| Compound | Space group | Theory | Formation energy [eV per atom] |
|---|---|---|---|
| intermetallic CsAg₂Cd₄ | I4/mcm | r2SCAN+rVV10 | 0.0 |